Computed values

1. substitutional Ti at the Hf site in an amorphous HfO₂ stack between TiN(001) electrodes with 5.2 extra O/nm², 9.6 Å from the electrode's outer plane at interface 2, in the amorphous HfO2, at a site bonded to 7 O, 8.6×10¹³ per cm²: LAK (remark: one site in one model; not checked against measurements) formation energy at the electrode's Fermi level (against hcp Ti and hcp Hf) 1.43 eV